Calculated properties

formula & system & method & remark & result \\
\hline
the aqueous cleavage of the Si-N bond of Si(OH)F2-NHSiH3 (a cluster model of silicon nitride) by HO2⁻ (keeping its O-O bond) & 3 further explicit waters, etchant at 1 mol/L, associative path & LC-ωPBE-D3(BJ)/SMD//B3LYP-D4 & this method missed its lab check; in ωB97M-V/SMD it lies below a neighboring minimum, so is no barrier from that side & Gibbs free energy of the second transition state (H transfer) relative to the separated reactants at 25 °C -4.8 kJ/mol; ΔG(TS4) vs. separated reactants (Si–N cleavage, 25 °C) 5.6 kJ/mol \\
reaction Si(C(CH$_3$)$_3$)(OH)$_2$-OSiH$_3$ + H$_3$PO$_4$ in water that cleaves the Si-O bond (cluster model of low-k film or silane monolayer) & 3 additional explicit H₂O, etchant at 1 mol L⁻¹, associative reaction path & ωB97M-V/C-PCM//B3LYP-D4 & this method missed its lab check; in ωB97M-V/SMD it lies below a neighboring minimum, so is no barrier from that side & Gibbs free energy of the second transition state (H transfer) relative to the separated reactants at 25 °C 94.5 kJ/mol; Gibbs free energy of TS3 (H transfer) relative to the separated reactants at 25 °C 91.3 kJ/mol \\
aqueous cleavage of the Sc-N bond of ScCl$_2$(H$_2$O)-NHSc(OH)$_2$(H$_2$O) (a cluster model of ScN) by H$_2$O$_2$ (keeping its O-O bond) & 3 additional explicit H₂O, etchant at 1 mol L⁻¹, path starting with binding of the new group at the metal center & r2SCAN-D4/SMD//B3LYP-D4 & this method missed its lab check; in ωB97M-V/SMD it lies below a neighboring minimum, so is no barrier from that side; includes the metal's uptake of water; the metal may hold too few waters; forms with a further bridge, which can be much lower, were left out & Gibbs free energy of the second transition state (H transfer) relative to the separated reactants at 25 °C -104.8 kJ/mol \\
aqueous cleavage of the Si-Ge bond of Si(OH)2-Ge on an edge of a ten-atom cage cut from silicon and capped with H, as on a (100) face, with Si elsewhere (a cluster model of SiGe) by HF & 3 additional explicit H₂O, etchant at 1 mol L⁻¹, associative reaction path & LC-ωPBE-D3(BJ)/SMD//B3LYP-D4 & this method missed its lab check; in ωB97M-V/SMD it lies below a neighboring minimum, so is no barrier from that side & free energy of the second transition state (Si–Ge bond breaking) relative to the isolated reactants at 25 °C 56.2 kJ/mol \\